DFT results

HSE12s predicts that triclinic intermetallic NiAg2Cu2Ir2 (space group P1) (Cm chemical order, 46% hetero-pairs) (remark: doubtful: it includes the strain energy of another functional's geometry) has a total energy with respect to the Cm configuration with 82% unlike-atom pairs of -122.0 meV per atom. GGA-PBEsol predicts that YSO (space group C2/m) (Cm order with 54% unlike pairs) has a total energy with respect to the Cm configuration with 82% unlike-atom pairs of 263.9 meV per atom.